Computed values

We ran vdW-DF-cx on an isolated sheet of ZrSnSe4 (P2/m) (1L) and found that its density of states within about 0.2 eV of the Fermi level is 0.220 states/eV per atom. When the (110) NaCl-type strontium monoselenide surface (13.2 Å thin film) is calculated with PBEsol+D3(BJ), the surface energy is 1.07 J/m2. When a neutral S-on-W antisite in a sheet of WMoS4 (36-atom cell) is calculated with DFT (PBE), the ionization energy is 5.46 eV. When a neutral V_Mg center (next to 1 S and 3 Te) in Mg2STe (P3m1) (periodic cell with 36 atoms) is calculated with r2SCAN meta-GGA (remark: doubtful), the net spin moment of the cell is 0.222 μB and the largest spin moment on one atom is 0.038 μB. We ran DFT (PBEsol) on AlB3P4 (P-43m) and found that its density is 2.784 g/cm³, its mean distance to the nearest neighbour is 2.049 Å, its lattice constant a is 4.782 Å, its mean distance from Al to its 4 nearest neighbours is 2.226 Å and its mean distance from B to its 4 nearest neighbours is 2.024 Å. When a C_N center (next to 3 V) in Al3V3N8 (P-6) (6.25% C-doped) is calculated with DFT (PBEsol) (remark: doubtful: the average over energy may be far from the value at the Fermi level itself, and can even change the other way), the density of states within about 0.4 eV of the Fermi level is 0.114 states/eV per atom. We ran PET-OMat-S (machine-learned potential) on PbSnSSe (R3m) and found that its formation energy is -0.49 eV/atom. We ran DFT (PBE) on the (010) HfSnO4 surface (Cmmm) (10.2 Å thin film) and found that its electron affinity is 5.96 eV. When a Hg_Zn center in Zn2Al3 (C2/m) (substitution level 1/14) is calculated with DFT (PBEsol), the substitution energy is 0.35 eV. When Cd4Hg4Te7Se (P3m1) is calculated with DFT (PBEsol), the volume is 33.7 Å³/atom. We ran r2SCAN+rVV10 on an isolated sheet of AgP2SbSe6 (C2) (1L) and found that its mean electron effective mass is 0.52 m_e. When a Si_Al center in GaAlCO (P3m1) (substitution level 1/9) is calculated with DFT (PBEsol), the density of states within about 0.4 eV of the Fermi level is 0.086 states/eV per atom. We ran r2SCAN meta-GGA on AgHF2 (silver hydrogen difluoride) (R-3m) and found that its formation energy is -1.40 eV/atom. We ran PBE+D3(BJ) on a sheet of HfVTe4 (P2/m) (2 layers) and found that its density of states within about 0.2 eV of the Fermi level is 0.496 states/eV per atom, its spin polarisation near the Fermi level is 54.35 % and its largest spin moment on one atom is 1.456 μB. When TiSiGe (Fdd2) is calculated with DFT (PBE), the density of states within about 0.4 eV of the Fermi level is 0.362 states/eV per atom. When a (110)-oriented film of Si2N2O (disilicon dinitride oxide) (slab thickness of about 9 Å) is calculated with DFT (PBEsol), the lattice constant a is 4.867 Å, the lattice constant b is 5.247 Å, the mean distance to the nearest neighbour is 1.656 Å and the height between the outermost atoms is 7.836 Å.